According to rev-vdW-DF2, N$_{2}$H$_{4}$ on O-precovered Ru(0001) (9.8 O/nm²) (in-plane cell area 1.02 nm²) has a shortest bond from adsorbate N to surface Ru of 2.20 Å, a N-H bond length within the adsorbate of 1.03 Å and a N-N bond length within the adsorbate of 1.47 Å.